r2SCAN run on H-doped (21-31) twin boundary in hcp Ru, 1.07 solute atoms/nm² (remark: this method missed its lab check) finished: energy change on moving the solute from its most stable bulk Ru site to the most stable segregation site (negative if bound) = -0.42 eV